InCl3 [R-3], at 3 GPa; rev-vdW-DF2; cell volume per atom 23.4 Å3/atom
CsMgZn3As3 [Pmm2]; r²SCAN; cell volume per atom 24.1 Å3/atom
ordered Na0.5Rb0.5O [Imm2]; MS-PBEl; cell volume per atom 21.1 Å3/atom
GeC [P4_2/mnm]; r²SCAN; cell volume per atom 12.5 Å3/atom